Computed values

Calculations on Hg substituting for In in Ca2PdIn (space group P4/mmm) (1 in 8) with vdW-DF-cx (remark: doubtful: it includes the strain energy of another functional's geometry) yield a substitution energy of -0.59 eV.

With DFT-LDA, we obtain for Se incorporated on the O sublattice in calcium scandate (space group I41/amd, No. 141) (1 of 16 replaced) (remark: doubtful: it includes the strain energy of another functional's geometry) a substitution energy of 4.42 eV.

With HSE12s, we obtain for the (10-10) face of AlPd6La2 (space group P-3m1, No. 164) (d_slab = 14.9 Å) (remark: doubtful: it includes the strain energy of another functional's geometry) a surface energy of 1.25 J/m2.

Calculations on the (110) face of strontium tungstate (space group Cmc21, No. 36) (d_slab = 7.5 Å) with HSE06 hybrid DFT yield a theoretical smallest direct gap of 4.849 eV.

With DFT (PBEsol), we obtain for SnY2N (space group P63/mmc, No. 194) a theoretical band gap of 0.00 eV.

Calculations on Al3NiTa2 (space group R-3m, No. 166) with r2SCAN meta-GGA yield a lattice constant a of 5.077 Å, a lattice constant c of 11.78 Å, a density of 9.502 g/cm³, a mean distance to the nearest neighbour of 2.594 Å and a mean distance from Ni to its 6 nearest neighbours of 2.450 Å.

Calculations on the (110) surface of Cs2SiH6 (space group Fm-3m) (8.9 Å film) with N12 (remark: doubtful: it includes the strain energy of another functional's geometry) yield a surface energy of 0.13 J/m2.

Calculations on B2 MnNi (space group Pm-3m, No. 221) with AM05 yield a density of states within about 0.4 eV of the Fermi level of 0.750 states/eV per atom, a spin polarisation near the Fermi level of -45.89 % and a largest spin moment on one atom of 3.397 μB.

With r2SCAN meta-GGA, we obtain for NbTa (space group R-3m, No. 166) (remark: doubtful) an energy of mixing from Nb and Ta in the Fd-3m structure of -24.37 meV/atom.

With HSE06 hybrid DFT, we obtain for Cl substituting for Se (next to 6 Pb) in Pb4SnS3Se2 (space group Cm) (1 in 6) a theoretical widest gap near the Fermi level of 0.643 eV and a theoretical gap between filled and empty levels of 0.000 eV.

With HSE06 hybrid DFT, we obtain for Cd incorporated on the Ag sublattice in AgAu5Pd2 (space group Pbam, No. 55) (1 of 4 replaced) a substitution energy of -0.90 eV.

With r²SCAN+rVV10, we obtain for the (110) face of Hf5Te4 (space group I4/m, No. 87) (d_slab = 22.5 Å) a density of states within about 0.2 eV of the Fermi level of 0.497 states/eV per atom.